DFT results

When a bilayer of α-In2Se3-type Ga2Te3 (fourfold side down) in AbBcA AcCbA stacking (stacking sequence read from the bottom up, capital letters denote anions) is calculated with optB86b-vdW (remark: not checked against measurements; rough, as the gap is nearly or fully closed; a layer's own planes slip at some shifts, so it may keep its form only by symmetry; sensitive to the choice of valence shells), the E_rel (reference: AbBcA BaAcB stacking) is 110.64 meV per unit cell and the interlayer distance between facing atomic planes is 4.114 Å.